scheelite-type CsTcO4 [I41/a], (001) surface, 7.0 Å film by DFT-PBEsol -> IP 7.29 eV
Cu7GaAl4(001) slab [P-1, triclinic], 19.0 Å film by DFT (r2SCAN) -> mean distance to the closest neighbouring atom 2.539 Å, film thickness measured between the outermost atomic centers 17.26 Å, shortest interatomic distance d_min 2.488 Å
BaYMn4P4 [P4/mmm, tetragonal], Se replacing P (Se_P) (4-fold site), 1 in 16 by r2SCAN+rVV10 -> energy of substitution 0.10 eV
V4MoIr5(101) slab [P4/mmm, tetragonal], 8.1 Å film by DFT (r2SCAN) -> surface energy per unit area 3.02 J/m^2
Co3Cu2(10-11) slab [R-3m, rhombohedral], 4.3 Å film by DFT (r2SCAN) -> mean distance to the closest neighbouring atom 2.386 Å, film thickness measured between the outermost atomic centers 3.431 Å, shortest interatomic distance d_min 2.339 Å
NbW2 [P-3m1], (10-10) surface, 7.8 Å film by DFT-PBEsol -> DOS within ~0.2 eV of EF 0.886 states/eV per atom
C14 Laves phase GdOs2 by DFT (r2SCAN) -> net spin moment 2.26 μB per atom; vs experiment: saturation moment per atom 2.24 μB
Nb5Se4 [I4/m, tetragonal], Fe replacing Nb (Fe_Nb) (7-fold site), 1 in 15 by PET-OMat-S (machine-learned potential) -> energy of substitution 1.16 eV
GaB3N3P(11-20) slab [P3m1, trigonal], 7.2 Å film by WC -> IP 4.71 eV
SrAu2AgZn2 [P-3m1, trigonal] by SevenNet-l3i5 (machine-learned potential) (remark: without LO-TO splitting) -> top zone-centre optical mode 135 cm^-1
Au6Zn8Sn [R-3, rhombohedral], neutral Sn self-interstitial (Sn_i), 30-atom cell, from the pure elements by PET-OMAD-S (machine-learned potential) -> ΔEf 0.07 eV
Cu11Ga3 [Pm, monoclinic], Si replacing Ga (Si_Ga) (site 1 of 2), 1 in 6 by r2SCAN+D3(BJ) -> energy of substitution 0.10 eV
YScTe4 [C2/c, monoclinic] by PET-MAD-S 1.6 (machine-learned potential) -> shear modulus (VRH average) 17.62 GPa, polycrystalline Young's modulus (Hill) 45.53 GPa, maximum phonon frequency at Γ (simulation cell) 220.3 cm^-1, enthalpy of mixing ΔH_mix from the Immm end members ScTe2 and YTe2 -16.76 meV/atom, Poisson's ratio from the Hill-averaged bulk and shear moduli 0.292, polycrystalline longitudinal elastic wave velocity vl 3.276 km/s
NbMoCr3C2 [Cm, monoclinic] by OFR2 -> V/N 10.6 Å3/atom
Ni5Al(10-10) slab [P-62m, hexagonal], 7.4 Å film by hybrid DFT (HSE06) -> DOS within ~0.2 eV of EF 0.246 states/eV per atom, DOS spin polarization near EF 9.67 %, largest on-site spin moment 0.910 μB
Ti2FePt2CuAl2 [P-4m2], Li substituting for Cu, 1 in 4 by DFT (r2SCAN) -> a-axis lattice constant 4.303 Å, lattice parameter c 6.116 Å, mean dopant-site bond length (CN = 8) 2.673 Å, relative variation of the volume per atom 0.094 %